DFT results

elementary step CCCHCCHCC* + * → CCHCCHCC* + C* on Ru(10-15)
functional: rev-vdW-DF2
remark: the barrier may be too low, as DFT didn't follow the whole path
C–C distance at the transition state (breaking bond): 2.18 Å
magnitude of the TS imaginary frequency with the slab atoms held fixed: 298 1/cm
Q_ads^TS (Bader, net): -1.89 e
zero-point vibrational energy correction to the forward reaction barrier: -0.03 eV

surface reaction CCHCO_ads → CHC_ads + CO_ads over Mo(110)
functional: rev-vdW-DF2
C–C distance at the transition state (breaking bond): 1.78 Å
magnitude of the TS imaginary frequency with the slab atoms held fixed: 326 1/cm
Q_ads^TS (Bader, net): -1.99 e
zero-point vibrational energy correction to the forward reaction barrier: -0.07 eV

surface reaction CCHCHCCHCO_ads → CHCCHCHC_ads + CO_ads over Rh(211)
functional: rev-vdW-DF2
C–C distance at the transition state (breaking bond): 1.73 Å
magnitude of the TS imaginary frequency with the slab atoms held fixed: 324 1/cm
Q_ads^TS (Bader, net): -0.88 e
zero-point vibrational energy correction to the forward reaction barrier: -0.06 eV

elementary step CCHCHC* + * → CHCHC* + C* on Ir(111)
functional: rev-vdW-DF2
C–C distance at the transition state (breaking bond): 2.13 Å
magnitude of the TS imaginary frequency with the slab atoms held fixed: 428 1/cm
Q_ads^TS (Bader, net): -0.78 e
zero-point vibrational energy correction to the forward reaction barrier: -0.07 eV